Computed values

Formula & Symmetry & Functional & Result \\
\hline
monoclinic MnP$_4$O$_{12}$ & #15 & r2SCAN+U & electron mass (along c) 1.9 m_e; electron mass (along b) 2.3 m_e \\
hexagonal HfS & #194 & r²SCAN & mean Bader basin volume (Hf) 14.1 Å³; mean Bader basin volume (S) 19.8 Å³ \\
tetragonal MoV$_5$Ge$_2$ & #115 & r²SCAN & bulk modulus 208 GPa \\
CaMgAuGa & Cmc21 & r²SCAN & resistivity times mean free path along worst axis 23.5 ×10⁻¹⁶ Ω m² \\
tetragonal AlPt$_{12}$Zr$_3$ & #123 & r²SCAN & interband ε2 (0.5 eV) 24; interband ε2 (0.75 eV) 18; interband ε2 (1 eV) 16; interband ε2 (1.25 eV) 22; interband ε2 (1.5 eV) 31; interband ε2 (2 eV) 37 \\
Hf4InC2P & P-6m2 & r²SCAN & interband ε2 (0.5 eV) 11; interband ε2 (0.75 eV) 22; interband ε2 (1 eV) 13; interband ε2 (1.25 eV) 12; interband ε2 (1.5 eV) 19; interband ε2 (2 eV) 16 \\
tetragonal RhNi$_9$Cr$_2$ & #123 & r²SCAN & states at the Fermi level per eV per atom of its element (Cr 3d) 1.52; states at the Fermi level per eV per atom of its element (Ni 3d) 0.87; states at the Fermi level per eV per atom of its element (Rh 4d) 1.05 \\
KMn2InCl8 & C2/m & r2SCAN+U+rVV10 & nearest neighbours (Mn–Cl) 2.40 Å; nearest neighbours (In–Cl) 2.50 Å; nearest neighbours (K–Cl) 3.08 Å \\
monoclinic Mo$_6$HfCs$_8$O$_{24}$ & #12 & r²SCAN & elastic constant (C46) 2.2 GPa \\
NaB13C2 & Imma & r²SCAN & hole mass (along c) 1.0 m_e; hole mass (along b) 1.1 m_e; hole mass (along a) 1.6 m_e \\
orthorhombic Al$_3$Ru$_2$NiZr$_2$Hf & #38 & r²SCAN & plasma frequency 3.26 eV; rms Fermi velocity 3.34 ×10⁵ m/s; resistivity times mean free path 16.7 ×10⁻¹⁶ Ω m²; lowest plasma frequency 2.19 eV; highest plasma frequency 4.71 eV; resistivity times mean free path along best axis 8.08 ×10⁻¹⁶ Ω m² \\
orthorhombic Sc$_3$Se$_2$S & #71 & r²SCAN & electrons per atom (filled shells, Sc 3d) 2.0; band centre from the Fermi level (filled shells, Sc 3d) -3.31 eV; electrons per atom (filled shells, Se 4p) 4.8; band centre from the Fermi level (filled shells, Se 4p) -5.07 eV; electrons per atom (filled shells, S 3p) 4.7; band centre from the Fermi level (filled shells, S 3p) -5.85 eV \\